Simulation summary

Compound	Space group	Case	Method	Result	observed
Na2In2Bi2Sb5As	P21/m	-	r²SCAN	cell volume per atom 32.7 A^3/atom	-
Pb2HfTiO6	R3	-	r²SCAN	cell volume per atom 16.8 A^3/atom	-
iron(III) niobate	P2<sub>1</sub>/c, No. 14	-	r²SCAN+U	formation energy per atom -2.43 eV/atom	-
Y<sub>5</sub>GaSe<sub>4</sub>	I4/m, No. 87	-	r²SCAN+rVV10	magnetization M 0.00 μ_B/atom	-
Zr<sub>4</sub>O<sub>5</sub>N<sub>2</sub>	Fmm2, No. 42	-	r²SCAN	crystal density 5.91 g/cm³; energy above the lowest-energy combination of other phases 36 meV per atom; cohesive energy per atom 7.33 eV/atom	-
BaPtO3	P63cm	-	HSE06	computed E<sub>g</sub> 3.80 eV	-
andalusite (Al<sub>2</sub>SiO<sub>5</sub>)	-	-	HSE06	computed minimum direct band gap 6.86 eV; crystal density 3.15 g/cm³; energy above the lowest-energy combination of other phases -3 meV per atom	band gap = 9.2 eV (andalusite, 300 K, normal-incidence specular reflectance), density = 3.17 g/cm³ (andalusite, single crystal)
TlBiTe2	P63/mmc	-	r²SCAN+rVV10	elastic shear modulus 17 GPa; elastic modulus (E) 44 GPa	-
aluminum antimonide	F-43m, No. 216	-	r²SCAN	computed E<sub>g</sub> 1.50 eV	band gap = 1.62 eV (300 K)
Bi<sub>2</sub>Te	P-3m1, No. 164	-	r²SCAN+rVV10	spin polarization of the current (negative for minority spin) 0.00 %; square root of the Fermi-surface average of v_F² 5.54 10⁵ m/s; lowest intraband plasma frequency over all polarization directions 0.52 eV; resistivity scaling figure of merit ρ<sub>0</sub> × λ 335.8 10⁻¹⁶ Ω m²; resistivity–mean free path product along the most favorable axis 252.2 10⁻¹⁶ Ω m²; ρλ along the worst axis 995.9 10⁻¹⁶ Ω m²	-
Hf<sub>3</sub>C<sub>2</sub>O	P-3m1, No. 164	-	r²SCAN	elastic shear modulus 138 GPa; elastic modulus (E) 343 GPa	-
alpha-PbO2-type germanium dioxide	-	temperature: 300, bands: hse06, carriers: electrons, doping: 19	strained cells' levels (r²SCAN, without spin-orbit coupling)	deformation potential Ξ of the conduction band 14.1 eV	-
Ti<sub>3</sub>O<sub>4</sub>	C2/m, No. 12	-	r²SCAN+U	bulk modulus B 153 GPa	-
W5Al3	P4/mmm	-	r²SCAN	formation energy per atom 0.07 eV/atom	-
CdSb<sub>2</sub>	Pna2<sub>1</sub>, No. 33	(110) surface	r²SCAN	specific surface energy 0.33 J/m^2	-
MoO(OH)	Pmn2<sub>1</sub>, No. 31	-	r²SCAN+U	cell volume per atom 9.5 A^3/atom	-